rev-vdW-DF2//r²SCAN+rVV10 run on amorphous SiO₂ film surface with an areal OH density of 4.1/nm², reaction O-[C4H12NSi]* + MoF6 → O-MoF5* + [C4H12NSi]F at a full inhibitor layer of bis(dimethylamino)dimethylsilane (bound by SiMe2(NMe2)2 + H* → SiC4H12N* + C2H7N; 2.1 per nm²), less one molecule per cell,, 1.45 nm² cell (remark: not checked against measurements; one patch of a glass that a learned potential made; the reference layer relaxed to a lower form; the slab has a lower form) finished: reaction energy (from the separated reactants to the adsorbed products) = 0.19 eV, reaction energy (from the separated reactants to the separated products) = 0.05 eV
RPBE//rev-vdW-DF2 run on the reaction cyclo[C(CH2CH3)CH2CH2CHCH]* → EtCpH* + H* on Ir(211), EtCpH: 1-ethylcyclopentadiene (remark: not checked against measurements) finished: reaction energy (each species adsorbed separately) = -0.65 eV
optB88-vdW//rev-vdW-DF2 run on the reaction cyclo[CH(SiI)CHCHCHCH]* → cyclo[CH(Si)CHCHCHCH]* + I* on Si-terminated C54-TiSi2(111) (remark: not checked against measurements) finished: reaction energy (each species adsorbed separately) = -0.07 eV
optB88-vdW//r²SCAN+rVV10 run on Cu₂O(100) with 5.6×10¹⁴ cm⁻² bridging OH (copper native oxide model), reaction C3H9OSi* + H2 → C3H10OSi + H* at a full inhibitor layer of (dimethylamino)trimethylsilane (bound by SiMe3(NMe2) + H* → SiC3H9* + C2H7N; 2.8 per nm²), 1.43 nm² cell (remark: r2SCAN+rVV10 missed its lab check on layers' densities and losses; the gaseous product is hardly bound there) finished: reaction energy (from the separated reactants to the adsorbed products) = 0.67 eV
rev-vdW-DF2 run on N(CH₃)₂* + N₂H₄* → HN(CH₃)₂* + NH₂NH* on Mo(111) (remark: not checked against measurements) finished: reaction energy (each species adsorbed separately) = -0.54 eV
r²SCAN+rVV10//rev-vdW-DF2 run on CFC(O)O* → CC(O)O* + F* on Ru(0001) (remark: not checked against measurements) finished: reaction energy (each species adsorbed separately) = -1.12 eV
r²SCAN+rVV10//rev-vdW-DF2 run on the reaction Mo(N(CH3)2)4(NH2)* → Mo(HN(CH3)2)(N(CH3)2)3(NH)* on Mo/N-terminated β-Mo2N(001) (remark: this method puts whole depositions too far uphill; may include the slab's own magnetism) finished: reaction energy (each species adsorbed separately) = 0.00 eV
rev-vdW-DF2 on r²SCAN+rVV10 geometries run on Si₂₈B₆P₄O₇₅ glass (a borophosphosilicate with Si, B and P in the atomic proportions 14:3:2), reaction P-O + HF → P-F + H-O of one molecule with one P-O bond, at one 1.56 Å bond picked as typical, with the attacked P bonded to 4 O, and the leaving O to 1 P and 1 Si at an angle of 151° to the bond (remark: the same calculation in r2SCAN+rVV10 missed its lab check on reaction energies; the glass is a bond-switching model) finished: reaction energy (from the free gas and the empty glass, negative if favourable) = -0.24 eV
RPBE//rev-vdW-DF2 run on splitting of surface-bound CH₃Cl into surface-bound CH₃ and one chlorine adatom on the nickel/silicon-terminated (010) face of NiSi (b the shortest axis, c the longest) (remark: not checked against measurements) finished: reaction energy (each species adsorbed separately) = -1.89 eV
HSE06-D3(BJ)//r²SCAN+rVV10 run on Si(111), with one H on each top Si atom, etch step (*Si)Si(OH)3 + H2O(g) + H2O(g) → *SiH + H2O(g) + Si(OH)4(g) (H2O breaking the last Si-Si back bond, with a second H2O as the proton's relay; once the site has reacted with 2 H2O), 1.15 nm² cell (remark: not checked against measurements; may include the relief of strain in an etched pit) finished: reaction energy (from the separated reactants to the separated products) = -1.22 eV, reaction energy (from the separated reactants to the adsorbed products, before desorption) = -2.03 eV, desorption energy of both gaseous products = 0.82 eV
r²SCAN+rVV10//rev-vdW-DF2 run on CH₃C(CH)CH(a) → CH₃CCH(a) + CH(a) on the tungsten (110) surface (remark: not checked against measurements) finished: reaction energy (each species adsorbed separately) = -1.85 eV
ωB97M-V//r²SCAN+rVV10 run on amorphous Al₂O₃ film surface with an areal OH density of 7.2/nm², reaction O-H* + MoO2Cl2 → O-MoO2Cl* + HCl at a full inhibitor layer of pivalic acid (bound by tBuCOOH + OH* → C5H9O2* + H2O; 3.6 per nm²), less one molecule per cell,, 1.11 nm² cell (remark: not checked against measurements; one patch of a glass that a learned potential made; the slab has a lower form) finished: reaction energy (from the separated reactants to the separated products) = -0.26 eV